Simulation summary

[PBE] thortveitite-type Mg₂As₂O₇: average Mg-site bond length (6 nearest neighbors) = 2.136 Å